## ordered CuGa0.5Al0.5Te2 (I-4), Te vacancy
DD-RSH-CAM results
remark: further charges may be stable
charge-state transition level (2+/0) referenced to the VBM: 0.12 eV
charge-state transition level (2+/0) under the CBM: 1.78 eV
charge-state transition level (0/2-) referenced to the VBM: 1.25 eV
charge-state transition level (0/2-) under the CBM: 0.65 eV

## C8H12Br2O4 (P21/c), O vacancy, Wyckoff 4e, x = 0.12, y = 0.07, z = 0.11, equilibrated with the competing phases the compound would decompose into
r2SCAN+rVV10 with HSE06 band edges results
remark: Its formation energy is below zero at every Fermi level, so either the crystal takes up this defect in bulk, or a competing phase that would limit it isn't listed
defect formation energy with EF halfway between the VBM and CBM: -0.51 eV

## Mg2ZnSeS2 (Cmc21), F-on-S substitution
r2SCAN with HSE06 band edges results
remark: further charges may be stable
zero-phonon transition energy for hole capture by the q = -1 defect: 2.87 eV
relaxation energy E_rel (hole capture, initial charge -1): 1.09 eV
mean phonon energy of the q → q + 1 hole-capture transition with q = -1: 27 meV
lower limit of the Huang-Rhys parameter for hole capture at q = -1: 40.9
classical hole capture barrier (q = -1): 0.73 eV
photoluminescence peak energy for radiative recombination of a valence-band hole with the defect in charge state -1: 1.78 eV

## Cu3AsSe2S2 (C2), (100) slab, half a plane of Cu termination above SeS
DFT (r2SCAN) results
perpendicular relaxation of the outermost copper atoms away from the slab's central plane: -1.09 Å

## Ga2TeS2 (Cc), self-trapped hole (STH)
r2SCAN+rVV10 results
remark: no self-trapped carrier was found
self-trapping energy EST: 0.00 eV

## VWO4 (Cmmm), neutral W vacancy, W-rich growth conditions
r2SCAN+U results
ΔM_tot: -6 Bohr magnetons

## RhSn4 (P3121), neutral Rh vacancy, Rh-rich growth conditions
DFT (r2SCAN) results
unrelaxed defect formation energy: 2.73 eV
ΔM_tot: 0.0 Bohr magnetons

## barytocalcite Ba0.5Ca0.5CO3, Ba vacancy
hybrid DFT (HSE06) results
remark: further charges may be stable
charge-state transition level (0/2-) referenced to the VBM: 1.07 eV
charge-state transition level (0/2-) under the CBM: 5.65 eV

## La6Co2Ni (P-31m)
r2SCAN+rVV10 results
layer thickness between outermost atomic planes: 2.84 Å
layer strain upon isolation from the bulk: 2.4 %
bulk interlayer spacing: 6.61 Å
shortest distance between atoms in adjacent layers: 4.21 Å

## calcium scandate (Pnma), (100) slab, Ca termination above O, from the bulk band edges
DFT (r2SCAN) results
electron affinity: 0.76 eV

## Nd3BeCrS7 (P63), (10-10) surface, ending in Nd over S, S and BeS, from the bulk band edges
hybrid DFT (HSE06) results
remark: 4f levels left out
E_vac − E_VBM: 3.00 eV

## BaAl2Sb2O7 (R32), Sb on Al's site
r2SCAN with HSE06 band edges results
remark: further charges may be stable
number of unpaired electrons per defect of charge +2: 0.00
number of unpaired electrons per defect of charge +1: 1
number of unpaired electrons per defect of charge 0: 0.00

## SrMgGe (Pnma), B-on-Ge substitution, optimal growth conditions for forming the defect
r2SCAN with HSE06 band edges results
defect formation energy with EF halfway between the VBM and CBM: 2.04 eV

## LaRh2Sn4 (Pnma), (101) surface, ending in Rh over Sn, half a plane of Sn, half a plane of Sn, Sn, Rh, Rh and Rh
DFT (r2SCAN) results
perpendicular relaxation of the outermost rhodium atoms away from the slab's central plane: -0.28 Å

## La6Ge2PS3 (C2/m), neutral Ge vacancy, Ge-rich growth conditions
r2SCAN+rVV10 results
unrelaxed defect formation energy: 2.52 eV

## ZnInAsTe (R3m), Eu-on-In substitution, optimal growth conditions for forming the defect
r2SCAN+rVV10 with HSE06 band edges results
remark: further charges may be stable
defect formation energy with EF halfway between the VBM and CBM: 2.34 eV

## Sr4Hf3O10 (I4/mmm), (001) surface, ending in O over Sr
DFT (r2SCAN) results
γ_surf: 0.92 J/m²

## Ca3Sn2O7 (Cmc21), (010) slab, 4 O termination above 3 O, from the bulk band edges
hybrid DFT (HSE06) results
E_vac − E_VBM: 7.19 eV

## RuPSe (P21/c), Se vacancy
hybrid DFT (HSE06) results
charge-state transition level (1+/0) referenced to the VBM: 0.36 eV
charge-state transition level (1+/0) under the CBM: 0.46 eV

## hexagonal YGaO3 (P63cm), (10-10) surface, ending in O over YGaO, O and YGaO3
DFT (r2SCAN) results
perpendicular relaxation of the outermost oxygen atoms away from the slab's central plane: -0.01 Å

## PbNiF6 (R-3), (0001) slab, half a plane of Ni termination above 3 F
r2SCAN+U results
calculated Eg(surface): 2.29 eV

## calcium magnesium orthosilicate olivine, (110) slab, SiO termination above 2 O and O, from the bulk band edges
hybrid DFT (HSE06) results
electron affinity: 1.18 eV

## TaRhGe (Pnma), Te as a dilute alloying solute
DFT (r2SCAN) results
remark: it replaces Ge; with a chemical potential of -0.69 eV for the replaced atom
solution energy relative to the elemental solute: 1.23 eV

## 4H-SiC (P63mc), N on C's site, site 2b at 1/3 2/3 0.44
r2SCAN with HSE06 band edges results
remark: further charges may be stable
charge-state transition level (1+/0) under the CBM: 0.05 eV
observed: SiC (4H, P63mc): defect level below the conduction band 70 meV (for N, donor, approximate)